the transition state of the gas-phase protolysis Mo(NH2)2F4 + NH3 → Mo(NH2)3F3 + HF, singlet path by ωB97X-D3(BJ) → d(H–F) of the forming bond 1.05 Å, Mayer bond order of the developing hydrogen–fluorine bond 0.66
amorphous In-Ga-Zn oxide (In:Ga:Zn = 3:1:2), O atom (neighbours Ga at 1.92 Å (which has 5 O), Zn at 2.07 Å (4 O), In at 2.14 Å (5 O), Zn at 2.22 Å (5 O)), defect-free, quenched sample 6, 1 eV broadening, energy scale calibrated to ZnO's measured peak by r²SCAN with half a core hole (remark: such values missed their lab check; a learned potential made the glass) → O K-edge XANES onset energy at σ = 0.25 Mb 531.81 eV, O K-edge XAS intensity-weighted average energy (IWAE, 528–548 eV) 538.41 eV, 1st peak energy in O K-XANES (of 3 peaks) 535.3 eV, E_peak (O K-edge XAS, 2nd of 3 peaks) 539.6 eV, O K-edge XANES peak position (peak 3 of 3) 545.9 eV
CF2C(O)CHC(CF)O* → CC(O)CHC(CF2)O* + F* on η2-CuAl(001) (Al/Cu-terminated, axis convention b < c < a) by harmonic transition-state theory on rev-vdW-DF2 (remark: this method missed its lab check on barriers) → log10(k_1/s⁻¹), forward step, T = 200 °C 8.9, log10(k_1/s⁻¹), forward step, T = 300 °C 9.6, log10(k_1/s⁻¹), forward step, T = 400 °C 10.2, log10(k_rev/s⁻¹) at 300 °C, per site at unit coverages -12.6
amorphous phase of In-Ga-Zn-O with 1:4:1 cation stoichiometry, In atom (bonded to 6 O; 2.80 Å from the defect) at interstitial H (charge +1; as a hydroxyl; nearest metals Ga at 2.3 Å, Zn at 2.3 Å, Ga at 2.4 Å, Ga at 2.5 Å and In at 2.8 Å) by LAK on r²SCAN geometries (remark: such values missed their lab check, which had only other elements; a learned potential made the glass; the sign means little, as η is near 1) → ¹¹⁵In quadrupolar coupling constant C_Q 191 MHz
bilayer of PtSSe (Se-Pt-S from the bottom) on PtSSe (S-Pt-Se from the bottom) in AbC CbA stacking, stacking listed bottom to top, anions in uppercase by LDA (remark: not checked against measurements) → energy measured from that of the AbC AcB stacking sequence 110.80 meV per unit cell, interlayer distance between facing atomic planes 3.758 Å
antipolar orthorhombic (Pbca) HfO2 doped with 6.25 cat.% Ca, charge-compensated by oxygen vacancies on 3.12% of the O sites, ε_xx = ε_yy = +2% referred to the polar phase's (001) plane, this phase's own lowest-energy orientation, one SQS realization, Hf30Ca2O62 by r²SCAN+rVV10 → cell volume normalized per cation site 33.75 Å3, average in-plane normal stress, (σ_1 + σ_2)/2, tension positive 5.6 GPa
ZrN (Fm-3m), under a constant hydrostatic pressure of 4 GPa, in shear on (110) along [1-10], other stresses relaxed, stress and strain counted from the hydrostatic state by RPBE (remark: past the first instability in r2SCAN) → true (Cauchy) shear stress when sheared by 14% 24.0 GPa, true (Cauchy) shear stress when sheared by 17.5% 25.0 GPa, true (Cauchy) shear stress when sheared by 21% 24.9 GPa, true (Cauchy) shear stress when sheared by 24.5% 23.8 GPa
In-Ga-O in the amorphous phase (In:Ga at. ratio 1:5), Ga atom (bonded to 4 O; to 5 O without the defect; 2.49 Å from the defect) at an O vacancy holding two H (charge +2; as one H on metal and a hydroxyl; the missing O was bonded to 3 Ga; nearest metals Ga at 1.8 Å, Ga at 2.1 Å, Ga at 2.1 Å, Ga at 3.1 Å and Ga at 3.6 Å) by r²SCAN (remark: not checked against measurements; a learned potential made the glass; without the cell's charged background, about 0.2 eV higher per unit of positive charge; with the core hole its sign may differ) → Ga 1s binding energy shift in the initial-state approximation, relative to the Ga mean in the pristine film 0.38 eV, initial-state contribution to the Ga 1s binding energy shift, referenced to the same atom with no defect present 0.65 eV
W(110) (clean surface), Zr atom (bonded to 3 N, H and 2 C, and to W of the surface) of intact adsorbed ZrCp(NMe2)3, at a coverage of 0.88/nm² by PBEsol ΔSCF on r²SCAN+rVV10 geometries (remark: not checked against measurements; partly dissociated, with a bond stretched by over 18%; less sure for a transition metal in a compound) → core-level Zr 3d5/2 binding-energy shift (relative to Zr bonded to 3 N and 5 C in gaseous ZrCp(NMe2)3, after adding the adsorbate-free surface's work function) -0.43 eV
sapphire (aluminium oxide), vanadium incorporated on the aluminum sublattice, lowest-energy structure taken separately for each charge by r²SCAN (remark: the supercell may bias an open shell's anisotropy; not checked against measurements) → formation energy sensitivity to equibiaxial tensile strain in the (001) plane for the defect with charge 0, ∂E_form/∂ε -118 meV/%, dE_f/dε (uniaxial stress ∥ [100], tensile ε > 0, q = 0) -42 meV/%
non-crystalline HfO2 carrying 6.7 OH per nm² of surface, Br atom (in Br3Si; bonded to Si; one of 3 alike) of reacted SiBr4 (split into Br3Si (on O) and Br (on Hf)), at a coverage of 0.84/nm² by r²SCAN ΔSCF on r²SCAN+rVV10 geometries (remark: its lab check passed, but had no case like this; one small patch, and a learned potential made the glass; other products may be lower) → Br 3d5/2 binding energy (referenced to the vacuum level of the adsorbate-free surface, calibrated to one measured line) 74.49 eV
monoclinic InAl7N8 (Cm), Li_In center, alloy with ordered site occupancies by HSE (remark: a charge may not be stable; a further charge may be stable) → maximum stable charge state 4 e
substitutional palladium on an ruthenium site in a-Ru50Zr50, avg. over sites by r²SCAN (remark: not checked against measurements; a learned potential made the glass; sites were chosen for an easy hop of the host's atom) → solute–vacancy binding energy for an adjacent Ru vacancy (positive = attraction) -0.02 eV, E_m (hop into adjacent Ru vacancy) 0.82 eV
Si0.5Ge0.5(100)-(2×1), with one Cl on each dimer atom, etch step Cl(g) → Cl (on the site's own Si), with the surface's Ge-Si parted (the first reaction of Cl• near the Si-Si back bond of (*Ge)(*Si)SiCl2; once the site has reacted with 1 Cl2), surface area of 1.22 nm² per cell by HSE06-D3(BJ)//r²SCAN+rVV10 (remark: this method missed its lab check on barriers; another bond may react more easily; includes the strain of a crowded layer; one random arrangement of the alloy; semilocal DFT tends to lower or remove radicals' barriers; the etchant has already bound at the start; the saddle covers only part of the step; the saddle may be that of another motion) → reverse reaction barrier 1.52 eV
Ru(0001) (clean), band of the symmetric Ru-C stretch of CH2 bonded to C and two Ru (one mode per cell) at the reacting site after the step Et* → CH2=CH2* + H* (earlier: Et is adsorbed alone), in-plane cell area of 1.0 nm² by rev-vdW-DF2 (remark: the product may have lower forms) → average bond length for the stretching mode 2.221 Å
Mo2C (Pbcn), Li migration by the interstitial mechanism, axes a < c < b by optB86b-vdW on r²SCAN geometries (remark: not checked against measurements) → migration energy for three-dimensional diffusion 1.50 eV, solution energy at the highest saddle point, relative to bulk Li 4.38 eV